Simulation summary

With HSE03, we obtain for the $\mathrm{Ru_{Rh}}$ defect in tetragonal Rh$_4$GaAl$_3$ in P4/mmm (site fraction 1/16) a density of states within about 0.4 eV of the Fermi energy of 0.193 states/eV per atom.